DFT results

| crystal | space group | system | method | result |
|---|---|---|---|---|
| Pt3NiGeSi3 | Pm | - | r²SCAN | formation energy -0.6 eV per atom |
| InAlPAs | R3m | +4.5% shear strain between [1-100] and [0001] | GGA-PBE | E_strained − E_unstrained 4.607 meV atom⁻¹; shearing stress (τ) 1.304 GPa |
| InB2N3 | P3m1 | -2.4% uniaxial strain along [0001] | GGA-PBEsol | volume 9 Å³ per atom |
| cubic SrTiO3 | Pm-3m | - | PET-OMAD-S+D3(BJ) (machine-learned potential) | lowest optical phonon frequency at Γ (imaginary shown as negative) 70.79 cm-1 |